First-principles data

* one Co atom on free-standing pristine monolayer 1T-HfSe2, where it lands: r2SCAN+rVV10 (remark: the spin state depends on the k-mesh) Hirshfeld spin moment of Co 1.86 μ_B, total spin magnetic moment 3 μ_B
* isolated Co atom on substrate-free 1T-HfS2 single layer with a cross-layer S vacancy pair on nearest-neighbour top and bottom sites, TS for passing through the sheet: r2SCAN+rVV10 (remark: the spin state depends on the k-mesh) Hirshfeld spin moment of Co 1.27 μ_B, total spin magnetic moment 1 μ_B
* single Co atom on free-standing graphene with a six-atom vacancy (one ring removed) whose 6 edge atoms are substituted by N, relaxed adsorption geometry: r2SCAN+rVV10 (remark: the spin state depends on the k-mesh) Hirshfeld spin moment of Co 2.30 μ_B, total spin magnetic moment 2.99 μ_B